{"compound": "TaSiC2", "space_group": "R-3m", "method": "DFT (PBE)", "remark": "doubtful: it includes the strain energy of another functional's geometry", "formation energy [eV/atom]": 0.13}
{"compound": "hexagonal close-packed Ti", "system": "+0.8% biaxial strain in the (0001) plane", "method": "WC", "lowest optical phonon at the zone centre (negative if imaginary) [cm⁻¹]": 118.8}